Calculated properties

| Compound | Symmetry | System | Method | Remark | Result | experimental value |
|---|---|---|---|---|---|---|
| rhombohedral Mg2SeS | #166 | H interstitial defect (H_i) | DD-RSH-CAM | - | (+1/−1) charge transition level above the VBM 2.44 eV; (+1/−1) charge transition level below the CBM 0.97 eV | - |
| monoclinic SI2O6 | #15 | N-for-O substitution (N_O), 8f site at (0.22, 0.49, 0.14) | r²SCAN+rVV10 with HSE06 band edges | - | (+1/0) charge transition level above the VBM 0.70 eV; donor ionization energy (+1/0) 2.38 eV; acceptor ionization energy (0/−1) 1.40 eV; (0/−1) charge transition level below the CBM 1.68 eV | - |
| beta-Ga2O3 | C2/m | Al on Ga's site next to Ca on Ga's site | PBE0 | - | (+1/0) charge transition level above the VBM 0.86 eV; acceptor ionization energy (0/−1) 1.20 eV | - |
| rhombohedral SbI3 | - | interstitial I (I_i) | r²SCAN+rVV10 with HSE06 band edges | further charges may be stable | (+3/+1) charge transition level above the VBM 0.01 eV; (+3/+1) charge transition level below the CBM 2.61 eV; (+1/−1) charge transition level above the VBM 1.09 eV; (+1/−1) charge transition level below the CBM 1.52 eV | - |
| orthorhombic Mg3WN4 | #31 | interstitial N (N_i) | r²SCAN with HSE06 band edges | further charges may be stable | acceptor ionization energy (0/−1) 2.88 eV; (0/−1) charge transition level below the CBM 1.94 eV; (−1/−3) charge transition level above the VBM 4.07 eV; (−1/−3) charge transition level below the CBM 0.75 eV | - |
| diamond cubic Si | Fd-3m | interstitial C | r²SCAN with HSE06 band edges | - | (+1/0) charge transition level above the VBM 0.43 eV; donor ionization energy (+1/0) 0.72 eV; acceptor ionization energy (0/−1) 1.04 eV; (0/−1) charge transition level below the CBM 0.10 eV | Si (Fd-3m): defect level above the valence band = 0.27 eV (for C, interstitial C, donor (+/0)), defect level below the conduction band = 0.9 eV (for C, donor (+/0), interstitial), defect level above the valence band = 1 eV (for C, acceptor (0/-), interstitial), defect level below the conduction band = 0.1 eV (for C, interstitial, acceptor, (0/-)) |
| tetragonal HgZnSe2 | #122 | N-for-Se substitution (N_Se) | r²SCAN+rVV10 with HSE06 band edges | - | acceptor ionization energy (0/−1) 0.02 eV; (0/−1) charge transition level below the CBM 0.98 eV | - |
| ferroelectric LiTaO3 | - | interstitial Ta (Ta_i) | DFT-HSE06 | - | (+5/+4) charge transition level above the VBM 4.11 eV; (+5/+4) charge transition level below the CBM 1.29 eV; (+4/+3) charge transition level above the VBM 4.26 eV; (+4/+3) charge transition level below the CBM 1.14 eV; (+3/+1) charge transition level above the VBM 4.62 eV; (+3/+1) charge transition level below the CBM 0.79 eV | - |